Simulation summary

r2SCAN predicts that Zr2FeAg (No. 123) has a mean spins by Hirshfeld partitioning (Fe) of 1.75 μB.
r2SCAN+rVV10 with HSE06 band edges gives the GeS(001) [Pnma]/GeTe(11-20) [R3m] heterojunction (remark: this method missed its lab check) a VBO (GeS relative to GeTe) of -0.40 eV.
HSE06 + spin-orbit coupling gives conduction electrons in alpha-germanium(II) telluride (No. 160) a 900 K Seebeck coefficient when doped to 1e+18 carriers per cubic centimeter of -135 μV K⁻¹, a 900 K Seebeck coefficient when doped to 1e+19 carriers per cubic centimeter of -418 μV K⁻¹, a 900 K Seebeck coefficient when doped to 1e+20 carriers per cubic centimeter of -285 μV K⁻¹ and a 900 K Seebeck coefficient when doped to 1e+21 carriers per cubic centimeter of -168 μV K⁻¹.
r2SCAN+rVV10 with HSE06 band edges predicts that the GeTe(11-20) [R3m]/MoSe2(0001) [P63/mmc] heterojunction (remark: this method missed its lab check) has a VBO (GeTe relative to MoSe2) of 0.67 eV and a CBO (GeTe relative to MoSe2) of -0.12 eV.
r2SCAN predicts that LaMg4Ir (No. 51) has an Ir NQCC (absolute value) of 445 MHz and a position of the highest-frequency peak in the iridium NQR spectrum of 230 MHz.
r2SCAN predicts that ordered In0.25Al0.75N (No. 8) (remark: signs depend on the cell's orientation) has an ionic Pockels coefficient r13 of 0.90 pm/V, an ionic Pockels coefficient r51 of 0.83 pm/V, an ionic Pockels coefficient r11 of 0.58 pm/V, an ionic Pockels coefficient r21 of -0.74 pm/V, an ionic Pockels coefficient r53 of 0.32 pm/V and an ionic Pockels coefficient r33 of -0.48 pm/V.
r2SCAN with HSE06 band edges gives a F substitutional on O in barium zinc niobium oxide (No. 164) (site 6i at 0.17 0.83 0.68) (remark: further charges may be stable) a donor ionization energy (+1/0) of 0.36 eV.
r2SCAN+rVV10 with HSE06 band edges gives the CaHI(001) [P4/nmm]/Bi12SiO20(110) [I23] heterojunction (remark: this method missed its lab check) a CBO (CaHI relative to Bi12SiO20) of 0.31 eV.
r2SCAN+U predicts that SrEuBi4 (Amm2) has a paramagnetic Curie temperature θ_p of -27 K.
r2SCAN gives LaNbSi (No. 129) a net magnetic moment μ of 0.00 μB/atom.
r2SCAN + spin-orbit coupling gives CsCa2Cr2H11 (No. 139) a magnetocrystalline anisotropy constant of -0.034 MJ/m³ and an E_MAE of -0.022 meV per magnetic atom.
r2SCAN+U gives a random alloy of Ni0.375Mg0.625TiO3 (R-3) a net spin magnetization of 0.00 μB/atom.
r2SCAN+rVV10 shifted to the HSE06 gap predicts that Li3PuCl8 (No. 166) has a theoretical absorption threshold measured from the band-gap energy of 0.02 eV, an absorption threshold for vertical transitions at α = 10 μm⁻¹ of 1.42 eV, a direct-transition absorption coefficient α(589 nm) of 5.1 per μm and a maximum theoretical PV efficiency for a 0.5-micrometer-thick absorber (direct absorption only) of 28.6 %.
HSE06 + spin-orbit coupling predicts that electrons in TiGeTe6 (C2/m) has a 300 K Seebeck coefficient when doped to 1e+21 carriers per cubic centimeter of -32 μV K⁻¹.
HSE06 gives Zr on Tb's site in TbTaO4 (C2/c) (remark: 4f levels left out) a (0/−1) charge transition level below the CBM of 0.44 eV.
r2SCAN with HSE06 band edges gives Nb vacancy in Ca3Al3NbSi2O14 (P321) (in the growth that favours it most) an energy of formation for net charge -3 with the electron chemical potential at the VBM of 14.65 eV, an energy of formation for net charge -4 with the electron chemical potential at the VBM of 16.82 eV and an energy of formation for net charge -5 with the electron chemical potential at the VBM of 20.62 eV.
r2SCAN+U predicts that EuGe2I6 (No. 12) has a paramagnetic Curie temperature θ_p of 5.2 K.
HSE06 + spin-orbit coupling predicts that conduction electrons in In4Sb2S9 (No. 165) has a maximum PF/τ at room temperature of 18 ×10¹⁰ W/(m K² s), a maximum PF/τ at 600 K of 37 ×10¹⁰ W/(m K² s) and a maximum PF/τ at 900 K of 52 ×10¹⁰ W/(m K² s).
r2SCAN with HSE06 band edges predicts that a Sb substitutional on Ge in Al2GeO4F2 (No. 62) (in the growth that favours it most) has an energy of formation for net charge +1 with the electron chemical potential at the VBM of -2.02 eV, an energy of formation for net charge 0 with the electron chemical potential at the VBM of 2.24 eV and an energy of formation for net charge -1 with the electron chemical potential at the VBM of 6.83 eV.
DD-RSH-CAM predicts that a Si substitutional on Al in ordered Ga0.2Al0.8Sb (No. 44) (site 4d at 0 0.4 0.0) (remark: further charges may be stable) has a (+1/−1) charge transition level above the VBM of 1.44 eV and a (+1/−1) charge transition level below the CBM of 0.21 eV.
r2SCAN predicts that 197Au Mössbauer spectroscopy of Th2AuSi3 (No. 187) has a ΔE_Q(Au) of 3.12 mm/s, a main component V_zz of the EFG tensor at Au of 29.4 ×10²¹ V/m² and a η_Q(Au) of 0.00.
r2SCAN predicts that PdPt2B (Cmcm) has a lowest plasmon energy of 20.17 eV.
r2SCAN predicts that a neutral vacant Zr site in Ca2Zr7O16 (No. 148) (site 18f at 0.0 0.37 0.89, Zr-rich) has a defect formation energy without geometry optimisation of 18.18 eV and a change in total magnetic moment of 2 Bohr magnetons.
r2SCAN + spin-orbit coupling predicts that FeNiRh6 (No. 123) has a magnetocrystalline anisotropy constant of -0.45 MJ/m³ and an E_MAE of -0.15 meV per magnetic atom.
r2SCAN + spin-orbit coupling gives Bi2MnInO6 (P1) an orbital magnetic moment of manganese with spins along [0.70 0.58 1] of -0.026 Bohr magnetons and an orbital magnetic moment of manganese with spins along [−0.82 1 0.17] of -0.004 Bohr magnetons.
HSE06 predicts that Ca3Ce2PaN6 (No. 12) has a theoretical band gap of 0.63 eV.
r2SCAN + spin-orbit coupling predicts that SrLaCrO4 (No. 107) has a magnetocrystalline anisotropy constant of -0.028 MJ/m³ and an E_MAE of -0.016 meV per magnetic atom.
r2SCAN gives Ba2IrO4 (No. 139) a paramagnetic Curie temperature θ_p of 238 K.
HSE06 + spin-orbit coupling predicts that holes in CuAuTeSe3 (P21/m) has a maximum PF/τ at 600 K of 19 ×10¹⁰ W/(m K² s) and a maximum PF/τ at 900 K of 34 ×10¹⁰ W/(m K² s).
r2SCAN + spin-orbit coupling gives Co2Ni5Pt (Immm) an E_MAE of 0.20 meV per magnetic atom.
r2SCAN gives MnCu6Au2 (No. 12) a main component V_zz of the EFG tensor at Au of 5.62 ×10²¹ V/m² and a η_Q(Au) of 0.74.
r2SCAN gives 197Au Mössbauer spectroscopy of Zr2PdAu (No. 26) a ΔE_Q(Au) of 2.75 mm/s, a main component V_zz of the EFG tensor at Au of 25.9 ×10²¹ V/m² and a η_Q(Au) of 0.10.